aluminum-doped tetragonal Hf0.5Zr0.5O2 (space group P42/nmc) with Al on 6.25% of its cation sites and compensating vacancies on 1.56% of its O sites, +2% biaxial strain relative to the polar phase's (111) plane, lowest-energy orientation for this phase, one Hf15Zr15Al2O63 SQS cell
functional: HSE06 on r2SCAN+rVV10 geometries
remark: not checked against measurements; the tetragonal cell is distorted, and is tetragonal only on average
theoretical VBM–CBM gap (counting any defect levels): 5.68 eV

rutile TiO2 supercell (8 formula units) containing 1 oxygen vacancy and 2 Al substituting for Ti, lowest arrangement found, (101) film strained 50% of the way to the lattice of SnO2, space group P1
functional: DD-PBE0 on r2SCAN+rVV10 geometries
remark: not checked against measurements
theoretical VBM–CBM gap: 3.80 eV

antipolar orthorhombic (Pbca) HfO2 with Se on 6.25% of the anion sites, no applied stress or strain, modeled with a Hf32O60Se4 cell
functional: r2SCAN
remark: not checked against measurements
theoretical VBM–CBM gap (counting any defect levels): 2.74 eV

zinc blende ZnO with Be on 41.7% of the cation sites, stress-free, one quasi-random Zn28Be20O48 cell
functional: LDA
remark: the same calculation in HSE06 missed its lab check
theoretical VBM–CBM gap (counting any defect levels): 2.22 eV

vacancy-compensated Be-doped Hf0.5Zr0.5O2 (monoclinic, P21/c) with 3.12% Be on cation sites and 1.56% vacancies on O sites, +2% biaxial strain relative to the polar phase's (001) plane, lowest-energy orientation for this phase, one Zr16Hf15BeO63 SQS cell
functional: HSE06 on r2SCAN+rVV10 geometries
remark: not checked against measurements
theoretical VBM–CBM gap (counting any defect levels): 5.26 eV

5-layer stack of BN in Ab Bc Ab Bc Ca stacking, bottom-up stacking notation, uppercase anions
functional: HSE06 on r2SCAN+rVV10 geometries
remark: not checked against measurements
theoretical VBM–CBM gap: 5.56 eV

tetragonal HfO2:Sc,P (P42/nmc, 9.38% Sc and 9.38% P relative to all cations), zero external stress, random alloy modelled by one Hf26Sc3P3O64 SQS
functional: r2SCAN
remark: not checked against measurements; the tetragonal cell is distorted, and is tetragonal only on average
theoretical VBM–CBM gap (counting any defect levels): 4.86 eV

180° DW on (110) in o-Hf0.5Zr0.5O2 (Pca21), with the tetragonal pattern kept and the polar layers shifted by half a cell, cations ordered in planes that alternate along b
functional: HSE06 on r2SCAN+rVV10 geometries
remark: not checked against measurements
theoretical VBM–CBM gap (of a single domain, on the supercell's k-mesh): 5.69 eV
theoretical VBM–CBM gap (with the walls, on the supercell's k-mesh): 5.48 eV
upward shift of the valence band top from its single-domain position: 0.15 eV
CBM shift with respect to the single domain: -0.06 eV

perovskite SrZrO3:Ca (4 Ca_Sr per 8 f.u.), one quasi-random cell, stress-free, space group Pm
functional: HSE06 on r2SCAN+rVV10 geometries
remark: not checked against measurements
theoretical VBM–CBM gap: 5.54 eV

three-layer MoSe2/MoSe2/WSe2 van der Waals heterostructure in the AbA CaC AcA configuration (listed from the bottom up), stacking listed bottom to top, anions in uppercase, layers strained to a common in-plane lattice constant
functional: HSE06 on r2SCAN+rVV10 geometries
remark: not checked against measurements
theoretical VBM–CBM gap: 1.63 eV

polar orthorhombic (Pca21) Hf0.5Zr0.5O2 with Ti on 6.25% of the cation sites, (001) film at -2% biaxial strain, one quasi-random Hf15Zr15Ti2O64 cell
functional: PBEsol
remark: not checked against measurements
theoretical VBM–CBM gap (counting any defect levels): 3.05 eV

antipolar Pbca phase of HfO2 with 6.25% of the cations replaced by Y, another 3.12% by Si and 1.56% of the O atoms removed for charge compensation, zero external stress, random alloy modelled by one Hf29Y2SiO63 SQS
functional: HSE06 on r2SCAN+rVV10 geometries
remark: not checked against measurements
theoretical VBM–CBM gap (counting any defect levels): 5.87 eV

antipolar orthorhombic (Pbca) HfO2 with Y on 6.25% of the cation sites, Sc on 6.25% of the cation sites and compensating vacancies on 3.12% of the O sites, stress-free, one quasi-random Hf28Y2Sc2O62 cell
functional: r2SCAN
remark: not checked against measurements
theoretical VBM–CBM gap (counting any defect levels): 4.50 eV

zinc-blende-type GaN alloyed with Ca and Zr at cation fractions of 25% and 25%, respectively, zero external stress, random alloy modelled by one Ga24Ca12Zr12N48 SQS
functional: PBEsol
remark: the same calculation in HSE06 missed its lab check
theoretical VBM–CBM gap (counting any defect levels): 1.19 eV

monoclinic (P21/c) ZrO2 with In on 3.12% of the cation sites and Ta on 3.12% of the cation sites, stress-free, one quasi-random Zr30InTaO64 cell
functional: HSE06
remark: not checked against measurements
theoretical VBM–CBM gap (counting any defect levels): 5.16 eV

vacancy-compensated Sr-doped Hf0.5Zr0.5O2 (monoclinic, P21/c) with 6.25% Sr on cation sites and 3.12% vacancies on O sites, 0% biaxial strain relative to the polar phase's (111) plane, lowest-energy orientation for this phase, one Hf15Zr15Sr2O62 SQS cell
functional: PBEsol
remark: not checked against measurements; the monoclinic phase is strongly distorted
theoretical VBM–CBM gap (counting any defect levels): 3.67 eV